DFT results

Compound & Case & Method & Remark & Average initial-state Ge 2p core-level shift (CLS, binding-energy scale) from pristine bulk for 3 atoms in the shell 3.1 Å from the defect center, lower in value of the shell's 2 environments [eV] & Mean Ge 2p BE shift vs. defect-free bulk in the initial-state approximation (3 atoms 3.1 Å from the defect centre, higher-valued of 2 groups at this distance) [eV] & Ge 2p core-electron binding energy shift ΔCEBE referenced to defect-free bulk (initial-state model, mean of 2 atoms at a distance of 4.2 Å from the defect centre) [eV] & Average initial-state Ge 2p core-level shift (CLS, binding-energy scale) from pristine bulk for 3 atoms in the shell 5.1 Å from the defect center, lower in value of the shell's 2 environments [eV] & Mean Ge 2p BE shift vs. defect-free bulk in the initial-state approximation (3 atoms 5.1 Å from the defect centre, higher-valued of 2 groups at this distance) [eV] \\
\hline
germanium & Al–As defect pair ($\mathrm{Al_{Ge}}$–$\mathrm{As_{Ge}}$), at the measured lattice, charge 0 & DFT (r2SCAN) & such values missed their lab check; one k-point can split like atoms by about 0.3 eV & -0.47 & 0.37 & 0.07 & -0.07 & 0.07 \\